Computed values

PBEsol run on In4P3As (11-20) in P3m1, slab thickness = 8.4 Å finished: surface energy = 0.56 J/m²
SevenNet-l3i5 (machine-learned potential) run on Pt4AuSn in P21/m, (001) surface, 13.8 Å film finished: surface energy = 0.80 J/m²
PBEsol run on BiGaO3 (010) in Pmc2_1, slab thickness = 17.6 Å finished: surface energy = 1.05 J/m²
PET-OMat-S (machine-learned potential) run on ScNi2P2 (100) in I4/mmm, slab thickness = 7.4 Å finished: surface energy = 1.46 J/m²
r²SCAN run on CaPd2GaGe in P4/nmm, (100) surface, 8.3 Å film finished: surface energy = 1.08 J/m²
r²SCAN run on In3Al2P3As2 in Imm2, (100) surface, 6.1 Å film finished: surface energy = 0.80 J/m²
mBEEF run on TaPd (101) in P4/mmm, slab thickness = 11.5 Å (remark: doubtful: it includes the strain energy of another functional's geometry) finished: surface energy = 2.17 J/m²
PET-MAD-S 1.6 (machine-learned potential) run on Y3Rh2In (110) in P4/mmm, slab thickness = 4.8 Å finished: surface energy = 1.08 J/m²
PET-OMat-S (machine-learned potential) run on CaAg2Se2 in P-3m1, (11-20) surface, 8.6 Å film finished: surface energy = 0.42 J/m²
r2SCAN+rVV10 run on V5Cr (10-10) in P6_3/mmc, slab thickness = 12.8 Å finished: surface energy = 3.06 J/m²
r²SCAN run on VNbO4 (001) in C2/m, slab thickness = 18.7 Å finished: surface energy = 0.85 J/m²
HSE06 run on Hf2Ru (110) in P4/mmm, slab thickness = 4.5 Å (remark: doubtful: it includes the strain energy of another functional's geometry) finished: surface energy = 1.97 J/m²
PBEsol run on Mn3Fe4Co2Ni in Pmmm, (110) surface, 6.0 Å film (remark: doubtful) finished: surface energy = 2.87 J/m²
HSE06 run on ScZr2Bi in Cmcm, (001) surface, 6.4 Å film (remark: doubtful: it includes the strain energy of another functional's geometry) finished: surface energy = 1.43 J/m²
PET-MAD-S 1.6 (machine-learned potential) run on Rb2LiRhBr6 (10-10) in P-3m1, slab thickness = 6.3 Å finished: surface energy = 0.13 J/m²
r²SCAN run on Ca2AlTaO6 (010) in P2_1/c, slab thickness = 8.1 Å finished: surface energy = 1.65 J/m²
PBEsol run on RuAsSe (001) in P2_1/c, slab thickness = 14.1 Å finished: surface energy = 1.14 J/m²
r²SCAN run on HfTiN2 (11-20) in P6_3/mmc, slab thickness = 6.1 Å finished: surface energy = 2.72 J/m²
PET-MAD-S 1.6 (machine-learned potential) run on PtAg3 in Pm-3m, (311) surface, 7.3 Å film finished: surface energy = 1.33 J/m²
MACE-MPA-0 (machine-learned potential) run on CaIrGaAl (11-20) in R3m, slab thickness = 4.3 Å finished: surface energy = 0.93 J/m²
MACE-MPA-0 (machine-learned potential) run on ScHfRhCo (110) in F-43m, slab thickness = 8.9 Å finished: surface energy = 1.55 J/m²
r²SCAN run on BaSi (010) in Pnma, slab thickness = 4.1 Å (remark: doubtful: it includes the strain energy of another functional's geometry) finished: surface energy = 0.52 J/m²
PET-OMat-S (machine-learned potential) run on Mg6PtGa2 in P-62m, (10-10) surface, 20.1 Å film finished: surface energy = 0.77 J/m²
SevenNet-l3i5 (machine-learned potential) run on CoPt2Ni (110) in P4/mmm, slab thickness = 7.5 Å finished: surface energy = 2.13 J/m²